Computed values

| crystal | system | functional | nearest surface Ru distance from adsorbate C [Å] | nearest surface Ru distance from adsorbate H [Å] | longest intra-adsorbate C-C bond length [Å] | length of the longest Ru-C bond within the adsorbed species [Å] | carbon–hydrogen bond length in the adsorbate [Å] |
|---|---|---|---|---|---|---|---|
| Ru(EtCp)2 adsorbed on Ru(0001) precovered with 1.3 (EtCp) per nm² | 1.59 nm² cell | rev-vdW-DF2 | 2.36 | 1.96 | 1.53 | 2.25 | 1.15 |